Computed values

formula & space group & system & functional & remark & result \\
\hline
FeNi2S4 & I41/amd & Ge substituting for Ni, 1 in 8 & DFT-PBEsol & - & length of lattice vector a 6.585 angstrom; c-axis length 9.313 angstrom; ⟨d⟩ from the doped site to its 6 NNs 2.391 angstrom; atomic volume change ΔΩ/Ω$_0$ 2.459 % \\
CrZrBa$_2$O$_6$ & Fm$\bar{3}$m & - & hybrid DFT (HSE06) & doubtful: the cells may be in different spin or electronic states, so their differences needn't come from the stated change & highest spin magnetic moment among all atomic sites 2.000 μ_B \\
(11$\bar{2}$0) RaAs$_2$O$_6$ surface & P$\bar{3}$1m & 9.9 Å film & hybrid DFT (HSE06) & - & E$_{surf}$ 0.6 J/m² \\
hexagonal GaYO$_3$ & P6$_3$cm & phosphorus incorporated on the oxygen sublattice (PO) (site 3 of 4), 1 in 18 & DFT (r2SCAN) & - & net spin magnetic moment per cell 1 μ_B; highest spin magnetic moment among all atomic sites 0.304 μ_B \\
BiSn$_4$La$_3$ & I4/mcm & magnesium incorporated on the tin sublattice (MgSn), 1 in 16 & DFT-PBEsol & - & substitutional energy 0.4 eV \\
Ag4Cu & P4/mmm & (110) surface, 8.0 Å film & DFT-PBEsol & - & E$_{surf}$ 1.2 J/m² \\
(010) Zr$_3$Fe$_2$Si$_4$ surface & C2/m & 7.8 Å film & DFT (LDA) & - & total magnetic moment per atom 0.3 μB per atom \\
(11$\bar{2}$0) RhRaF$_6$ surface & R$\bar{3}$m & 7.6 Å film & hybrid DFT (HSE06) & - & total magnetic moment per atom 0.1 μB per atom \\
SbH$_4$I & P4/nmm & - & LAK & - & conduction-band effective mass 1.33 m0 \\
Zn$_4$SrO$_5$ & C2/m & - & hybrid DFT (HSE06) & - & calculated E$_g$ 2.7 eV \\
La2Fe2P2N & C2/m & (110) surface, 3.5 Å film & AM05 & - & calculated E$_g$ 0.0 eV \\
(100) AcHO$_2$ surface & P2$_1$ & 8.5 Å film & HISS & doubtful: it includes the strain energy of another functional's geometry & E$_{surf}$ 0.5 J/m² \\
(10$\bar{1}$0) Mn$_3$Cr$_2$V$_4$ surface & P$\bar{3}$m1 & 13.9 Å film & hybrid DFT (HSE06) & - & calculated E$_g$ 0.0 eV \\
GaBi$_3$O$_6$ & P2$_1$/c & - & SevenNet-l3i5 (machine-learned potential) & without LO-TO splitting & highest optical phonon frequency at Γ 523 1/cm \\
graţianite (Bi$_2$MnS$_4$) & - & - & hybrid DFT (HSE06) & not the ground state & calculated width of the largest electronic gap close to E$_F$ 1.842 eV; calculated energy gap between occupied and unoccupied states 1.842 eV; highest spin magnetic moment among all atomic sites 4.564 μ_B \\
(100) AgW$_7$ surface & Cmmm & 7.9 Å film & DFT-PBEsol & - & E$_{surf}$ 3.6 J/m² \\
(010) Mg$_2$GeSiO$_6$ surface & P2$_1$/c & 7.6 Å film & hybrid DFT (HSE06) & - & calculated lowest direct bandgap 4.539 eV \\
ZrAg$_3$KSe$_4$ & P$\bar{4}$3m & - & DFT (r2SCAN) & - & enthalpy of formation -0.9 eV/atom \\
BaCaRuAlO6 & F-43m & - & DFT (r2SCAN) & not the ground state & volume per atom 12 Å3/atom \\
InTl$_2$Hg$_3$Y$_3$Mg$_3$ & Imm2 & - & DFT-PBEsol & - & calculated E$_g$ 0.0 eV \\
Co$_4$Fe$_8$SiGe$_3$ & P$\bar{4}$3m & - & DFT-PBEsol & - & enthalpy of formation -0.3 eV/atom \\
(100) Co$_5$Ta$_4$ surface & I4/mmm & 16.0 Å film & EAM (force field) & - & E$_{surf}$ 2.3 J/m² \\
YAgS2 & P3m1 & (11-20) surface, 10.0 Å film & vdW-DF3-opt1 & - & electron affinity χ 3.2 eV \\
AlMoSb & I4mm & - & r2SCAN-L & - & density of electronic states g(E) within roughly 0.2 eV on either side of the Fermi level 0.103 states/eV per atom \\